alpha-Ga2O3, Cl substitutional on O (Cl_O), charge +1, no free-carrier scattering, 1e20 defects/cm³ by PBEsol (partly with r²SCAN force constants) + T-matrix and Boltzmann transport (remark: the same calculation in r2SCAN missed its lab check on dopants that give free carriers; the defect's scattering is probably a little low) -> mean phonon-defect scattering rate from the force-constant change alone (1.5 THz) 1.1 ns⁻¹, mean phonon-defect scattering rate from the force-constant change alone (2 THz) 3.9 ns⁻¹, mean phonon-defect scattering rate from the force-constant change alone (3 THz) 60 ns⁻¹, mean phonon-defect scattering rate from the force-constant change alone (4 THz) 72 ns⁻¹, mean phonon-defect scattering rate from the force-constant change alone (6 THz) 64 ns⁻¹, mean phonon-defect scattering rate from the force-constant change alone (8 THz) 120 ns⁻¹
ZnInGaO4 (R3m, rhombohedral), Be substitutional on Zn (Be_Zn), ordered model, neutral, 1e20 defects/cm³ by HSE06 (partly with r²SCAN force constants) + T-matrix and Boltzmann transport (remark: the same calculation in r2SCAN missed its lab check; the real, disordered material conducts heat much less well) -> mean phonon-defect scattering rate from the force-constant change alone (0.5 THz) 0.014 ns⁻¹, mean phonon-defect scattering rate from the force-constant change alone (1 THz) 0.18 ns⁻¹, mean phonon-defect scattering rate from the force-constant change alone (1.5 THz) 1.2 ns⁻¹, mean phonon-defect scattering rate from the force-constant change alone (2 THz) 1.7 ns⁻¹
monoclinic HfO2 (P21/c), Mg on Hf's site, charge +1, 1 unpaired electron, no free-carrier scattering, 1e20 defects/cm³ by HSE06 (partly with r²SCAN force constants) + T-matrix and Boltzmann transport (remark: the same calculation in r2SCAN missed its lab check on dopants that give free carriers; the defect's scattering is probably a little low; leaves out scattering by the defect's spin or reorientation; the host's anharmonic force constants fit less well than usual) -> mean phonon-defect scattering rate from the force-constant change alone (1.5 THz) 30 ns⁻¹, mean phonon-defect scattering rate from the force-constant change alone (2 THz) 150 ns⁻¹, mean phonon-defect scattering rate from the force-constant change alone (3 THz) 97 ns⁻¹, mean phonon-defect scattering rate from the force-constant change alone (4 THz) 100 ns⁻¹, mean phonon-defect scattering rate from the force-constant change alone (6 THz) 130 ns⁻¹, mean phonon-defect scattering rate from the force-constant change alone (8 THz) 130 ns⁻¹
wurtzite InN (P63mc), C on In's site, charge +1, C relaxed off the site, no free-carrier scattering, 1e20 defects/cm³ by HSE06 (partly with r²SCAN force constants) + T-matrix and Boltzmann transport (remark: the same calculation in r2SCAN missed its lab check on dopants that give free carriers; the defect's scattering is probably a little low; from a small supercell, whose images affect the defect strongly; rough, as an atom is too loosely held to be harmonic) -> mean phonon-defect scattering rate from the force-constant change alone (0.5 THz) 1.8 ns⁻¹, mean phonon-defect scattering rate from the force-constant change alone (1 THz) 200 ns⁻¹, mean phonon-defect scattering rate from the force-constant change alone (1.5 THz) 23 ns⁻¹, mean phonon-defect scattering rate from the force-constant change alone (2 THz) 42 ns⁻¹, mean phonon-defect scattering rate from the force-constant change alone (3 THz) 97 ns⁻¹, mean phonon-defect scattering rate from the force-constant change alone (4 THz) 110 ns⁻¹
zinc-blende InP, interstitial Au atom (Au_i), charge +1, no free-carrier scattering, 1e20 defects/cm³ by HSE06 (partly with r²SCAN force constants) + T-matrix and Boltzmann transport (remark: the same calculation in r2SCAN missed its lab check on dopants that give free carriers; the defect's scattering is probably a little low; rough, as an atom is too loosely held to be harmonic) -> mean phonon-defect scattering rate from the force-constant change alone (0.5 THz) 0.053 ns⁻¹, mean phonon-defect scattering rate from the force-constant change alone (1 THz) 2.0 ns⁻¹, mean phonon-defect scattering rate from the force-constant change alone (1.5 THz) 69 ns⁻¹, mean phonon-defect scattering rate from the force-constant change alone (2 THz) 74 ns⁻¹, mean phonon-defect scattering rate from the force-constant change alone (3 THz) 75 ns⁻¹